Simulation summary

Calculations on Pd12Bi11AsSb4 [#1] with HSE06 yield a density of states within about 0.4 eV of the Fermi level of 0.391 states/eV per atom.
With r2SCAN+rVV10, we obtain for a neutral P-on-As antisite in GaAl3P2As2 [Cmm2] (32-atom cell, from the pure elements) a defect formation energy of -0.23 eV.
With TPSS, we obtain for BaAl2Ga2O7 [#176] (remark: doubtful: it includes the strain energy of another functional's geometry) an energy of mixing from BaGa4O7 and BaAl4O7 in the P63/m structure of 20.36 meV/atom.
With HSE06+D3, we obtain for a sheet of CuAsF5 [C2/c] (1 layer) (remark: not the ground state) an ionization energy of 9.49 eV.
With M11, we obtain for Pt2AgS4 [#10] a calculated widest gap near the Fermi level of 5.381 eV and a calculated gap between filled and empty levels of 5.381 eV.
Calculations on the (001) surface plane of Pb2SnS3 [#59] (11.8 Å thick layer) with HSE06 yield a calculated smallest direct gap of 1.472 eV.
Calculations on a Ga-on-Au substitution (8-fold site) in Y3MnAu5 [#148] (substitution level 1/20) with PBEsol yield a lattice constant a of 8.417 Å, a lattice constant c of 17.91 Å, a mean distance from the doped site to its 2 nearest neighbours of 2.740 Å and a change in volume per atom of 0.015 %.
With SOGGA, we obtain for the (001) surface of SrAu3Sn3 [Pmmn] (9.5 Å film) (remark: doubtful: it includes the strain energy of another functional's geometry) a surface energy of 0.67 J/m2.
With r2SCAN, we obtain for the neutral Ti vacancy (4-fold site) in Ti5Ni4P4 [#2] (26 atoms/cell) a mean outward shift of the defect site's first shell of neighbours of 0.013 Å and a largest shift of a host atom of 0.047 Å.
Calculations on the neutral S vacancy in Y2SSe2 [#63] (30-atom cell, chemical potentials of the pure elements) with PBEsol yield a defect formation energy of 4.10 eV.
Calculations on a Sb-on-Ge substitution (site 3 of 6) in Sn2SiGe3 [#1] (substitution level 1/12) with LDA (remark: doubtful: it includes the strain energy of another functional's geometry) yield a substitution energy of 0.53 eV.
With PET-OMAD-S (machine-learned potential), we obtain for an As-on-Te substitution (site 10 of 10) in Ge2Bi2Te5 [#1] (substitution level 1/20) a substitution energy of 0.51 eV.
With PBEsol, we obtain for the (10-10) surface plane of AuGa [#194] (10.0 Å thick layer) a surface energy of 0.84 J/m2.
With PBEsol+DMFT, we obtain for a neutral Hf vacancy in HfZrRuRh [F-43m] (32-atom cell) a largest lasting moment of a d shell in the paramagnet of 0.104 μB and a largest instantaneous moment of a d shell of 1.474 μB.
With PBEsol, we obtain for the (101) surface plane of Mg4SnSb [#123] (3.9 Å thick layer) a surface energy of 0.53 J/m2.
With rev-vdW-DF2, we obtain for a Ca-on-Au substitution in L12 AuCu3 (substitution level 1/8) (remark: doubtful: it includes the strain energy of another functional's geometry) a substitution energy of 0.71 eV.